Computed values

GGA-PBEsol run on CoAgAl2 (P4/mmm) finished: mean atomic volume = 13.6 Å³ per atom